Calculated properties

transition-state theory on optB88-vdW//r2SCAN+rVV10 (no better than guessing on published processes) run on clean W(110) compared with amorphous HfO2 with an OH density of 6.7 nm⁻², initial uptake of tetrakis(dimethylamido)hafnium after the inhibitor C6H6 (100 Pa; a full layer wherever it stays), P_prec = 10 Pa (remark: r2SCAN+rVV10 missed its lab check on sticking probabilities; first steps on ideal surfaces, not a film's selectivity; one patch of a glass that a learned potential made; this approach missed its lab check on selectivity; uptake on W(110) is rough) finished: log10 of the uptake selectivity for W(110) over HfO2 (ratio of rates) at 150 °C = -15.2, log10 of the uptake selectivity for W(110) over HfO2 (ratio of rates) at 250 °C = -14.3, log10 of the uptake selectivity for W(110) over HfO2 (ratio of rates) at 350 °C = -13.7